First-principles data

An O_{i} center in HfO2 (Pca21) (overall spin moment 0 μB when the defect charge is 0, 1 μB when it is -1) was studied in DD-r2SCAN (remark: a lower electronic state was found; one charge is never the lowest (negative U); such barriers missed their lab check, and real ones can be far lower), where its hole capture barrier Eb (classical, CCD, initial charge state q = -1) equals 0.01 eV.

Within r²SCAN, a Te_{O} center in OZn (overall spin moment 0 μB when the defect charge is +2, 1 μB when it is +1) (remark: one vibration describes it poorly; one charge would lose its carrier to a band; such barriers missed their lab check, and real ones can be far lower) is found to have a hole capture barrier Eb (classical, CCD, initial charge state q = +1) of 0.68 eV.